When CsNaPo (P4/nmm) is calculated with r²SCAN+rVV10, the splitting of the top two valence bands is 0.00 eV.
When monoclinic LiCmSiO4 (P21/c) is calculated with DFT-r2SCAN, the calculated lowest direct bandgap is 4.06 eV.